Relaxed structures from a DFT study of the reaction Si-CH3 + H2S → Si-SH + CH4 of one molecule with one Si-CH3 bond in organosilicate glass (SiCOH) with one methyl group to each Si (modelled as Si22C22O33H66)

They can include metastable forms, forms that only their symmetry keeps from distorting, and reference structures, such as a clean host or a free molecule. Many lattices were held, and may come from another functional. Learned potentials proposed many of the starting structures, and made any amorphous part.

A cell of the film after the reaction, with the volatile product taken out (21 C, 64 H, 33 O, 1 S and 22 Si atoms), relaxed in r2SCAN+rVV10:
141
Lattice="11.0894 -0.0019 -0.0105 -0.0254 12.0279 0.3979 -0.02 0.3939 12.4046" pbc="T T T"
Si 4.573 3.611 0.118
H 0.863 1.798 0.244
S 5.787 1.871 0.209
O 1.192 7.13 0.319
C 0.663 2.865 0.385
O 5.433 4.908 0.583
H 10.71 2.965 0.686
O 6.028 7.422 0.988
O 3.354 3.36 1.149
Si 6.223 9.054 1.106
O 3.553 6.619 1.273
H 3.845 9.565 1.444
Si 5.105 6.207 1.526
H 10.498 0.059 1.731
Si 1.81 3.528 1.654
Si 1.973 6.619 1.657
H 8.849 2.515 1.895
H 9.254 4.244 1.862
H 9.929 7.173 1.898
O 7.611 9.308 1.94
O 1.512 5.095 1.991
C 4.764 9.77 2.004
H 4.861 10.856 2.107
H 7.591 3.713 2.178
H 8.39 6.354 2.198
H 0.726 10.946 2.219
C 8.647 3.485 2.364
C 9.15 7 2.646
H 0.839 0.449 2.718
H 1.885 8.761 2.847
C 0.147 11.669 2.805
H 7.329 12.093 2.883
O 1.672 2.712 3.05
H 4.652 9.344 3.009
C 1.663 7.718 3.097
Si 8.406 8.596 3.168
C 5.366 5.803 3.303
H 5.984 0.629 3.45
H 9.595 6.463 3.485
H 0.633 7.676 3.459
H 4.756 4.932 3.574
H 6.406 5.574 3.553
O 9.583 9.576 3.669
H 5.058 6.64 3.938
H 2.323 7.44 3.927
C 6.854 12.029 3.868
H 6.538 10.992 4.013
Si 9.002 3.401 4.17
Si 10.429 10.841 4.226
O 10.601 3.324 4.444
O 7.324 8.366 4.371
Si 1.076 2.935 4.556
Si 8.025 0.524 4.809
O 8.246 2.127 4.813
O 8.429 4.723 4.921
H 1.988 5.201 4.879
O 9.452 11.847 5.037
H 3.708 11.919 5.009
H 4.304 1.493 5.095
O 1.226 1.517 5.333
O 0.45 10.278 5.282
C 2.039 4.251 5.421
C 3.892 0.55 5.473
H 3.095 3.963 5.495
H 10.242 7.391 5.57
H -0.021 5.837 5.763
Si 7.204 8.201 5.984
H 4.763 8.061 6.146
C 10.299 6.483 6.18
H 5.318 9.749 6.214
Si 8.686 5.587 6.272
Si 2.303 0.84 6.354
H 1.677 4.408 6.443
O 7.451 6.647 6.411
H 1.625 7.913 6.368
C 5.535 8.727 6.544
H 4.629 12.128 6.512
O 8.378 9.12 6.635
O 7.354 12.15 6.643
Si 0.8 10.172 6.866
H 10.628 6.775 7.182
C 1.802 8.651 7.156
H 2.87 8.888 7.168
O 1.648 11.482 7.321
O 8.658 4.574 7.543
O 2.55 1.838 7.62
H 5.466 8.701 7.638
O 10.525 10.154 7.742
H 3.042 6.098 7.872
H 4.405 4.977 8.006
Si 9.047 9.586 8.03
O 8.834 1.244 8.145
H 1.538 8.193 8.112
Si 7.621 12.208 8.242
H 5.676 1.559 8.285
C 3.781 5.681 8.566
C 6.084 0.633 8.706
O 8.131 10.728 8.72
O 0.219 1.823 8.827
H 4.422 6.5 8.906
Si 1.801 2.089 9.048
O 9.099 8.325 9.03
H 5.297 11.881 8.989
Si 8.74 4.661 9.168
Si 9.784 1.764 9.356
O 1.99 3.653 9.452
H 6.685 5.957 9.482
H 6.365 4.226 9.607
O 9.798 5.838 9.558
H 3.169 8.684 9.698
H 6.234 0.788 9.779
O 9.302 3.263 9.765
C 7.079 5.013 9.874
Si 2.937 4.856 9.978
Si 9.806 7.36 10.124
C 2.514 0.944 10.305
O 0.273 7.825 10.273
H 2.429 11.948 10.315
H 3.568 1.171 10.501
C 9.645 0.656 10.825
O 2.022 5.906 10.819
C 2.958 8.619 10.769
O 4.027 4.221 11.013
H 7.105 5.093 10.965
H 9.974 11.675 10.984
Si 1.589 7.444 11.143
H 2.709 9.625 11.123
H 8.608 0.568 11.166
H 5.495 10.064 11.226
H 1.98 0.976 11.258
H 3.869 8.297 11.283
H 7.251 9.836 11.283
H 7.843 7.321 11.602
H 10.238 1.038 11.662
C 8.922 7.447 11.723
H 6.725 2.798 11.834
H 0.754 3.764 11.825
C 6.389 10.212 11.841
H 6.516 11.294 11.964
H 9.094 8.399 12.237
H 9.277 6.647 12.379

A cell of the film after the gas was taken out (22 C, 66 H, 33 O and 22 Si atoms), relaxed in r2SCAN+rVV10:
143
Lattice="11.0894 -0.0019 -0.0105 -0.0254 12.0279 0.3979 -0.02 0.3939 12.4046" pbc="T T T"
C 5.859 2.069 0.139
H 0.964 1.784 0.238
O 1.345 7.112 0.288
C 0.807 2.861 0.352
H 10.855 3.009 0.636
O 5.575 4.862 0.571
O 6.184 7.381 0.949
O 3.505 3.327 1.132
Si 6.373 9.011 1.071
H 6.226 1.884 1.153
O 3.705 6.609 1.239
H 3.989 9.525 1.381
Si 5.251 6.17 1.492
Si 1.965 3.51 1.623
Si 2.128 6.6 1.627
H 9.404 4.218 1.833
H 8.943 2.506 1.858
H 10.069 7.143 1.885
O 7.75 9.275 1.92
O 1.669 5.078 1.967
C 4.902 9.727 1.952
H 4.997 10.812 2.065
H 10.609 12.052 2.089
H 7.73 3.755 2.159
H 8.529 6.324 2.168
H 0.838 10.882 2.162
C 8.775 3.479 2.335
C 9.286 6.966 2.626
H 0.996 0.388 2.657
H 2.042 8.743 2.817
C 0.285 11.62 2.755
H 7.451 12.073 2.855
O 1.797 2.691 3.016
H 4.778 9.297 2.953
C 1.809 7.703 3.063
Si 8.543 8.562 3.149
C 5.503 5.789 3.276
H 6.104 0.589 3.444
H 0.773 7.666 3.409
H 6.539 5.546 3.534
H 9.727 6.424 3.465
H 4.878 4.932 3.559
O 9.722 9.539 3.649
C 6.983 12.001 3.843
H 5.208 6.64 3.899
H 2.453 7.419 3.903
H 6.677 10.959 3.979
Si 9.136 3.379 4.142
Si 10.571 10.809 4.189
O 10.732 3.297 4.418
O 7.46 8.339 4.354
Si 1.21 2.915 4.523
Si 8.167 0.497 4.776
O 8.374 2.101 4.77
H 2.121 5.182 4.844
O 8.561 4.696 4.9
H 4.44 1.47 5.039
O 9.592 11.825 4.988
H 3.841 11.896 4.953
O 0.592 10.258 5.248
O 1.364 1.498 5.305
C 4.031 0.525 5.417
C 2.173 4.233 5.388
H 3.228 3.945 5.46
H 10.372 7.377 5.556
H 0.114 5.822 5.699
Si 7.348 8.172 5.967
C 10.441 6.456 6.145
Si 8.83 5.559 6.25
H 4.913 8.019 6.163
H 5.453 9.713 6.199
Si 2.449 0.817 6.313
H 1.774 7.889 6.332
H 1.813 4.391 6.411
O 7.595 6.62 6.393
C 5.684 8.699 6.541
H 4.771 12.101 6.452
O 8.529 9.088 6.613
O 7.508 12.122 6.615
Si 0.95 10.148 6.83
H 10.79 6.728 7.146
C 1.952 8.628 7.118
H 3.019 8.864 7.13
O 1.799 11.459 7.283
O 8.808 4.547 7.521
O 2.72 1.81 7.577
H 5.631 8.687 7.635
O 10.677 10.129 7.709
H 3.249 6.111 7.885
H 4.613 4.991 8.004
Si 9.203 9.555 8.005
O 9.019 1.207 8.101
H 1.688 8.171 8.076
Si 7.792 12.183 8.211
H 5.862 1.553 8.268
C 3.983 5.681 8.575
C 6.27 0.629 8.692
O 8.284 10.698 8.694
O 0.398 1.803 8.791
H 4.62 6.495 8.936
Si 1.976 2.091 9.002
O 9.265 8.298 9.009
H 5.477 11.881 8.998
Si 8.903 4.629 9.146
Si 9.962 1.733 9.317
O 2.158 3.661 9.379
O 9.963 5.807 9.528
H 6.861 5.931 9.509
H 6.529 4.2 9.598
O 9.473 3.227 9.727
H 3.305 8.721 9.684
H 6.448 0.794 9.76
C 7.251 4.975 9.873
Si 3.121 4.83 9.961
Si 9.981 7.329 10.095
O 0.451 7.788 10.231
C 2.715 0.978 10.275
H 3.795 1.146 10.339
H 2.53 11.964 10.375
C 9.835 0.613 10.778
O 2.213 5.884 10.807
C 3.122 8.608 10.757
H 10.147 11.631 10.921
O 4.173 4.136 10.992
H 7.289 5.023 10.966
H 8.804 0.535 11.141
Si 1.761 7.418 11.117
H 4.047 8.267 11.234
H 2.881 9.597 11.163
H 7.382 9.769 11.229
H 5.642 10.104 11.214
H 2.288 1.121 11.272
H 10.45 0.98 11.606
H 8.035 7.279 11.597
C 9.114 7.42 11.703
H 0.928 3.734 11.782
C 6.555 10.184 11.813
H 6.707 2.614 11.892
H 6.759 11.252 11.956
H 5.308 1.565 12.209
H 9.282 8.377 12.206
H 9.487 6.629 12.36
Si 4.727 3.929 12.505

A cell of the film with the gas or its products, at a minimum along the reaction's path (22 C, 68 H, 33 O, 1 S and 22 Si atoms), relaxed in r2SCAN+rVV10:
146
Lattice="11.0894 -0.0019 -0.0105 -0.0254 12.0279 0.3979 -0.02 0.3939 12.4046" pbc="T T T"
H 0.625 1.887 0.079
C 0.489 2.971 0.154
Si 4.454 3.48 0.155
H 5.341 1.206 0.343
H 10.521 3.161 0.341
O 5.007 4.992 0.411
C 5.719 2.211 0.559
Si 6.205 8.927 0.908
C 4.591 9.842 0.902
O 5.989 7.303 1.026
O 3.142 3.276 1.094
H 4.719 10.843 1.328
Si 1.593 3.621 1.466
Si 2.001 6.731 1.522
H 3.808 9.337 1.473
H 5.989 2.24 1.619
O 1.387 5.227 1.64
Si 5.057 6.106 1.601
H 10.635 0.298 1.911
O 3.576 6.699 1.901
H 9.031 7.042 1.918
H 9.422 2.564 2.194
H 9.429 4.334 2.187
O 7.091 9.374 2.212
H 0.642 10.969 2.191
H 7.896 3.446 2.273
H 0.059 7.995 2.31
H 7.486 0.264 2.572
C 8.936 3.453 2.611
C 1.099 7.881 2.622
H 1.566 8.869 2.601
H 1.027 0.294 2.888
O 1.275 2.916 2.892
C 0.205 11.689 2.891
C 8.684 7.095 2.952
H 6.565 4.824 3.141
H 7.892 6.359 3.078
C 5.604 5.337 3.183
Si 8.086 8.784 3.351
C 6.953 0.207 3.528
H 6.158 0.957 3.518
H 4.845 4.591 3.45
O 9.351 9.776 3.5
H 9.515 6.801 3.598
H 1.106 7.548 3.665
H 5.647 6.064 4.001
H 6.454 11.253 3.978
H 5.158 9.377 4.149
S 3.827 9.565 4.208
Si 10.368 10.819 4.213
Si 9.098 3.415 4.448
H 4.132 0.472 4.451
Si 1.113 3.024 4.506
O 7.21 8.787 4.737
H 2.069 5.284 4.784
Si 8.091 0.539 4.934
O 10.67 3.401 4.852
O 1.428 1.552 5.121
O 8.338 2.132 5.061
H 3.29 4.038 5.078
O 8.421 4.715 5.138
O 9.51 11.852 5.129
C 2.236 4.296 5.228
O 0.278 10.011 5.222
C 4.145 0.848 5.478
H 4.547 1.869 5.465
H 10.497 7.065 5.546
H 3.886 9.978 5.481
H 4.848 0.235 6.048
H 2.153 8.021 6.064
Si 2.443 0.836 6.172
H 2.071 4.372 6.308
Si 7.344 8.374 6.304
H 0.029 5.611 6.363
Si 8.677 5.636 6.448
C 10.357 6.393 6.399
O 7.503 6.766 6.437
Si 0.928 10.06 6.712
O 7.412 12.066 6.738
O 1.906 11.35 6.84
H 4.99 8.303 6.939
O 8.702 9.074 6.86
C 1.929 8.537 7.002
H 5.632 9.957 7.086
C 5.857 8.898 7.246
H 10.537 6.972 7.306
H 2.88 8.815 7.465
O 2.447 1.653 7.574
H 1.427 7.842 7.676
O 8.493 4.731 7.787
H 3.497 5.67 7.762
O 10.843 10.214 7.83
H 4.565 4.27 7.91
Si 9.379 9.651 8.209
O 8.646 1.392 8.286
H 6.015 8.742 8.319
Si 7.66 12.16 8.342
H 5.511 1.159 8.4
C 4.125 5.108 8.462
C 6.065 0.305 8.808
O 0.116 1.713 8.813
H 4.943 5.761 8.781
O 8.431 10.804 8.828
Si 1.712 1.912 8.998
H 5.412 11.442 9.1
H 3.868 7.949 9.213
O 9.471 8.482 9.321
Si 9.717 1.818 9.435
O 1.985 3.468 9.388
Si 8.832 4.787 9.376
O 9.999 5.901 9.602
H 6.208 0.488 9.878
O 9.413 3.354 9.855
Si 3.129 4.501 9.889
O 0.787 7.705 10.012
H 6.958 6.203 10.146
H 6.529 4.487 10.178
Si 10.291 7.382 10.191
C 3.594 8.255 10.225
H 3.413 9.335 10.216
C 2.387 0.745 10.259
H 3.475 0.843 10.336
C 7.338 5.199 10.37
H 2.13 11.741 10.366
O 2.389 5.714 10.681
Si 2.136 7.313 10.833
C 9.544 0.728 10.916
H 4.45 8.052 10.88
H 6.669 9.261 10.884
O 4.066 3.728 10.98
H 9.638 11.703 11.039
H 1.965 0.916 11.254
H 8.553 0.843 11.372
H 7.556 5.166 11.443
H 0.706 3.805 11.585
H 7.066 10.817 11.604
H 10.284 0.966 11.684
H 8.168 9.462 11.796
C 7.112 9.735 11.767
C 9.795 7.423 11.961
H 8.715 7.279 12.07
H 4.207 10.352 12.28
H 6.61 2.762 12.376
O 1.849 7.645 12.392
H 10.074 8.364 12.444
H 10.301 6.61 12.496

A cell of the film with the gas or its products, at a minimum along the reaction's path (22 C, 68 H, 33 O, 1 S and 22 Si atoms), relaxed in r2SCAN+rVV10:
146
Lattice="11.0894 -0.0019 -0.0105 -0.0254 12.0279 0.3979 -0.02 0.3939 12.4046" pbc="T T T"
H 4.635 0.914 0.19
Si 4.354 3.338 0.322
H 6.196 1.727 0.404
C 5.146 1.728 0.715
O 2.836 3.385 0.893
O 5.194 4.562 0.988
H 3.798 9.344 1.05
Si 1.29 3.808 1.147
Si 6.166 8.635 1.078
H 10.953 0.279 1.299
O 6.027 7.02 1.33
O 1.188 5.426 1.356
Si 2.106 6.774 1.382
C 4.669 9.545 1.683
H 4.857 10.624 1.667
H 5.111 1.515 1.786
O 7.465 9.155 1.923
Si 5.08 5.862 1.964
O 3.547 6.391 2.004
H 0.392 8.45 1.975
H 1.024 11.03 2.008
H 8.941 2.655 2.061
H 9.204 4.401 2.145
H 9.628 6.916 2.083
H 7.562 3.741 2.299
C 1.323 8.078 2.409
H 1.142 0.536 2.504
O 0.784 3.065 2.499
H 2.008 8.925 2.517
C 0.434 11.82 2.484
C 8.613 3.578 2.557
H 4.417 9.27 2.714
H 8.241 6.342 3.017
C 9.071 7.051 3.012
H 6.81 11.809 3.047
Si 8.43 8.764 3.165
O 9.656 9.821 3.15
H 1.097 7.719 3.418
H 5.753 0.677 3.725
C 5.53 5.452 3.7
H 9.736 6.797 3.842
Si 10.43 11.103 3.763
O 9.375 0.158 3.895
H 6.597 5.329 3.879
H 5.043 4.521 4.015
Si 0.86 3.209 4.117
H 2.733 4.762 4.061
C 6.517 11.95 4.092
H 1.223 5.645 4.28
Si 8.861 3.358 4.374
H 5.181 6.247 4.371
H 6.104 11.002 4.444
C 1.763 4.74 4.568
O 7.578 8.925 4.554
Si 7.993 0.491 4.681
O 1.686 1.932 4.706
O 10.442 3.147 4.702
O 7.967 2.098 4.869
O 0.192 10.61 5.066
H 4.258 0.345 5.234
O 8.33 4.598 5.262
H 1.942 4.775 5.643
H 10.778 6.45 5.654
S 2.874 9.737 5.787
H 4.632 1.967 5.864
C 4.049 1.055 6.036
Si 2.253 1.423 6.139
Si 7.658 8.476 6.113
H 2.738 6.742 6.191
O 7.652 6.864 6.231
Si 1.064 10.641 6.407
Si 8.62 5.589 6.508
C 10.411 6.006 6.583
O 7.972 11.863 6.568
O 9.084 8.994 6.703
H 10.983 5.09 6.768
H 5.338 8.469 6.806
H 5.963 10.137 6.819
H 4.397 0.607 6.973
C 6.202 9.096 7.05
H 3.48 9.871 6.978
O 1.366 12.128 6.974
O 2.005 2.562 7.276
C 2.578 6.793 7.267
H 10.64 6.7 7.39
H 4.272 4.556 7.477
H 1.837 7.562 7.482
H 2.216 5.836 7.644
O 0.293 9.86 7.608
H 3.521 7.049 7.753
O 8.143 4.921 7.912
Si 9.859 9.478 8.03
O 9.137 1.35 8.058
H 6.382 9.009 8.129
Si 8.227 12.049 8.159
H 6.141 1.073 8.328
H 5.507 5.478 8.341
C 4.834 4.62 8.414
H 5.465 3.727 8.487
O 9.081 10.749 8.664
Si 1.697 2.611 8.879
H 5.967 11.343 8.947
O 0.101 2.612 9.079
O 9.884 8.316 9.139
C 6.633 12.201 9.077
H 3.968 8.853 9.271
H 2.329 9.521 9.296
Si 9.726 2.032 9.42
O 2.26 4.02 9.458
Si 8.541 4.855 9.489
H 3.572 1.185 9.622
O 9.904 5.728 9.707
C 2.483 1.183 9.751
H 2.072 12.257 9.77
O 8.802 3.293 9.859
Si 3.682 4.713 9.855
C 3.103 9.05 9.912
O 0.97 7.152 10.063
H 6.812 12.331 10.149
Si 10.448 7.185 10.168
H 6.914 6.511 10.336
O 3.408 6.229 10.375
H 6.368 4.854 10.642
C 7.243 5.503 10.614
Si 2.434 7.495 10.665
H 3.408 9.766 10.681
C 9.76 0.8 10.805
H 2.284 1.229 10.829
O 4.314 3.886 11.109
H 5.735 8.77 11.069
H 8.952 12.07 11.103
H 0.445 4.254 11.241
H 10.689 12.291 11.232
H 7.451 9.113 11.361
H 6.26 10.413 11.459
H 7.628 5.552 11.639
C 6.433 9.353 11.68
H 9.62 1.298 11.768
H 0.347 2.637 11.944
C 9.924 7.571 11.887
H 8.839 7.527 12.012
C 0.206 3.701 12.153
H 10.261 8.565 12.201
O 2.299 7.719 12.27
H 10.235 3.859 12.367
H 10.369 6.832 12.561

A cell of the film after the reaction, with the volatile product taken out (21 C, 64 H, 33 O, 1 S and 22 Si atoms), relaxed in r2SCAN+rVV10:
141
Lattice="11.0894 -0.0019 -0.0105 -0.0254 12.0279 0.3979 -0.02 0.3939 12.4046" pbc="T T T"
H 5.15 1.166 0.041
H 0.817 1.954 0.136
C 0.706 3.041 0.206
Si 4.637 3.559 0.201
C 5.699 2.064 0.344
H 10.739 3.249 0.381
O 5.486 4.879 0.65
O 6.143 7.408 0.872
Si 6.356 9.039 0.959
O 3.35 3.427 1.189
O 3.653 6.689 1.22
H 3.971 9.616 1.177
H 6.033 1.923 1.376
Si 5.192 6.244 1.492
Si 2.061 6.739 1.529
H 10.624 0.106 1.59
Si 1.782 3.662 1.562
C 4.872 9.806 1.772
H 9.06 2.652 1.897
O 1.524 5.242 1.876
O 7.7 9.317 1.852
H 4.994 10.889 1.87
H 9.505 4.367 1.959
H 9.98 7.124 1.962
H 7.806 3.883 2.101
H 0.861 11.006 2.121
H 8.392 6.402 2.216
C 8.833 3.613 2.375
H 0.939 0.526 2.6
C 9.164 7.019 2.681
H 2.074 8.892 2.693
C 0.264 11.733 2.684
H 4.707 9.399 2.777
H 7.375 12.044 2.789
O 1.471 2.854 2.934
C 1.708 7.885 2.919
Si 8.481 8.665 3.12
H 0.645 7.963 3.157
C 5.446 5.967 3.294
H 6.02 0.56 3.363
O 9.691 9.646 3.542
H 4.793 5.152 3.627
H 6.472 5.699 3.564
H 9.546 6.482 3.551
H 2.223 7.549 3.827
C 6.903 11.981 3.776
H 5.182 6.861 3.87
H 6.607 10.939 3.929
Si 10.524 10.918 4.098
Si 9.02 3.443 4.202
O 7.409 8.55 4.347
Si 1.075 3.016 4.508
O 10.584 3.332 4.62
Si 8.075 0.529 4.694
O 8.194 2.14 4.682
H 4.38 1.538 4.821
H 1.901 5.314 4.848
H 3.841 11.91 4.862
O 9.534 11.932 4.886
O 8.379 4.707 4.993
O 1.364 1.578 5.211
H 3.16 4.11 5.178
O 0.533 10.383 5.183
C 4.027 0.603 5.274
C 2.094 4.335 5.298
H 10.55 6.896 5.412
H 4.828 0.227 5.916
Si 7.336 8.339 5.958
Si 2.467 0.9 6.198
H 4.897 8.408 6.233
Si 8.629 5.604 6.326
C 10.323 6.323 6.317
O 7.484 6.763 6.323
H 5.607 10.03 6.332
H 1.902 4.407 6.374
H -0.022 5.531 6.417
O 7.471 12.131 6.55
C 5.748 8.981 6.611
O 8.616 9.138 6.585
Si 0.922 10.263 6.746
S 2.048 8.474 6.938
H 10.465 6.994 7.165
O 1.811 11.542 7.18
O 2.77 1.88 7.464
O 8.413 4.677 7.648
H 5.721 8.918 7.705
O 10.726 10.201 7.718
O 9.055 1.284 7.943
H 3.586 6.076 7.856
Si 9.236 9.629 7.991
H 1.45 8.144 8.099
Si 7.81 12.258 8.132
H 5.934 1.68 8.226
H 4.922 4.962 8.163
C 6.321 0.744 8.645
O 0.418 1.991 8.592
C 4.237 5.671 8.64
O 8.315 10.788 8.644
Si 2.001 2.195 8.869
H 4.835 6.497 9.035
O 9.276 8.397 9.027
H 5.505 12.018 8.961
Si 10.003 1.818 9.155
Si 8.79 4.685 9.233
O 2.253 3.751 9.259
O 9.887 5.865 9.495
H 3.419 8.702 9.537
O 9.459 3.267 9.641
H 6.52 0.906 9.71
Si 3.219 4.861 9.943
H 6.538 4.188 10.061
H 6.842 5.924 10.103
Si 10.018 7.383 10.054
O 0.514 7.787 10.056
C 2.635 1.052 10.171
H 3.722 1.153 10.264
C 7.3 4.944 10.273
H 2.388 12.044 10.287
C 9.974 0.631 10.569
C 3.174 8.669 10.604
O 2.29 5.947 10.724
H 10.348 11.686 10.661
H 8.956 0.468 10.94
H 2.901 9.683 10.917
Si 1.82 7.482 10.984
H 5.737 10.061 11.045
O 4.128 4.106 11.062
H 2.194 1.245 11.153
H 4.072 8.376 11.159
H 7.466 9.696 11.159
H 7.549 4.88 11.337
H 10.576 0.999 11.405
H 0.946 3.873 11.643
H 8.211 7.356 11.727
C 9.295 7.503 11.732
C 6.621 10.149 11.685
H 6.839 11.218 11.793
H 6.569 2.546 12.116
H 9.508 8.468 12.203
H 9.732 6.722 12.362
O 1.345 7.626 12.54

A cell of the film after the reaction, with the volatile product taken out (21 C, 64 H, 33 O, 1 S and 22 Si atoms), relaxed in r2SCAN+rVV10:
141
Lattice="11.0894 -0.0019 -0.0105 -0.0254 12.0279 0.3979 -0.02 0.3939 12.4046" pbc="T T T"
H 0.915 1.909 0.159
C 5.775 2.103 0.25
Si 4.687 3.584 0.15
C 0.742 2.984 0.277
H 10.78 3.118 0.531
O 5.521 4.91 0.607
O 6.161 7.43 0.914
Si 6.371 9.059 1.001
O 3.416 3.422 1.154
O 3.67 6.693 1.226
H 3.992 9.64 1.229
H 6.116 1.935 1.276
Si 5.211 6.246 1.491
H 10.587 0.105 1.621
Si 1.862 3.629 1.585
Si 2.083 6.714 1.569
C 4.893 9.822 1.827
H 8.944 2.598 1.866
H 9.376 4.318 1.863
O 1.58 5.204 1.905
H 10.014 7.169 1.904
O 7.729 9.332 1.877
H 5.016 10.905 1.934
H 7.696 3.824 2.117
H 0.84 11.022 2.132
H 8.456 6.391 2.195
C 8.738 3.567 2.337
H 7.419 0.087 2.419
H 0.911 0.539 2.615
C 9.225 7.025 2.645
H 2.021 8.866 2.739
C 0.241 11.739 2.705
H 4.725 9.405 2.828
O 1.628 2.821 2.974
C 1.74 7.836 2.982
Si 8.512 8.646 3.127
C 5.455 5.911 3.285
H 0.69 7.84 3.284
H 6.039 0.607 3.408
H 9.653 6.49 3.496
H 4.826 5.063 3.584
H 6.488 5.669 3.555
O 9.709 9.624 3.591
C 6.926 12.032 3.805
H 5.157 6.776 3.889
H 2.33 7.536 3.856
H 6.636 10.985 3.938
Si 10.532 10.91 4.128
Si 9.034 3.457 4.154
O 7.431 8.48 4.34
Si 1.109 3.033 4.505
O 10.622 3.392 4.481
Si 8.103 0.548 4.735
O 8.273 2.155 4.734
H 2.013 5.309 4.822
O 8.409 4.743 4.924
O 9.543 11.909 4.935
H 3.797 12.025 4.874
H 4.387 1.605 4.953
O 0.566 10.389 5.196
C 3.992 0.657 5.335
O 1.314 1.61 5.266
C 2.097 4.349 5.341
H 3.156 4.07 5.359
H 10.314 7.366 5.527
H -0.016 5.788 5.74
H 4.769 0.211 5.964
Si 7.312 8.303 5.953
C 10.327 6.465 6.147
H 4.867 8.328 6.141
H 5.541 9.966 6.238
Si 2.422 0.936 6.25
Si 8.687 5.634 6.256
H 1.783 4.489 6.381
O 7.485 6.736 6.358
C 5.692 8.925 6.54
O 8.553 9.147 6.596
O 7.469 12.157 6.579
Si 0.911 10.282 6.771
S 2.056 8.512 7.016
H 10.677 6.761 7.139
O 1.778 11.57 7.22
O 2.705 1.91 7.525
O 8.608 4.66 7.557
H 5.623 8.88 7.633
O 10.683 10.22 7.696
H 3.37 6.044 7.829
O 8.992 1.288 8.035
Si 9.204 9.63 7.989
H 4.722 4.932 8.059
H 5.83 1.605 8.226
H 1.431 8.191 8.166
Si 7.77 12.249 8.172
C 4.073 5.65 8.571
C 6.25 0.689 8.658
O 0.371 1.907 8.709
O 8.287 10.777 8.667
H 4.698 6.481 8.912
Si 1.951 2.164 8.95
O 9.284 8.389 9.009
H 5.466 11.931 8.973
Si 9.94 1.816 9.247
Si 8.839 4.714 9.168
O 2.158 3.718 9.37
O 9.938 5.878 9.488
H 3.373 8.746 9.598
H 6.43 0.868 9.723
O 9.443 3.3 9.678
H 6.51 4.291 9.811
H 6.849 6.023 9.773
Si 3.153 4.859 9.955
C 7.263 5.048 10.051
Si 10.019 7.394 10.059
O 0.507 7.824 10.115
C 2.65 1.003 10.203
H 3.731 1.15 10.297
H 2.452 12.001 10.268
C 9.836 0.685 10.702
C 3.171 8.665 10.671
O 2.259 5.949 10.771
H 10.152 11.706 10.836
O 4.155 4.146 11.022
Si 1.806 7.488 11.042
H 2.928 9.667 11.042
H 8.808 0.599 11.071
H 7.404 5.045 11.137
H 5.722 10.068 11.093
H 2.203 1.124 11.195
H 4.084 8.331 11.175
H 7.461 9.745 11.192
H 10.453 1.052 11.527
H 0.889 3.864 11.716
H 8.156 7.36 11.667
C 9.24 7.5 11.711
C 6.61 10.177 11.726
H 6.803 11.251 11.833
H 6.641 2.624 12.021
H 9.44 8.46 12.197
H 5.222 1.6 12.323
H 9.651 6.712 12.35
O 1.332 7.613 12.601
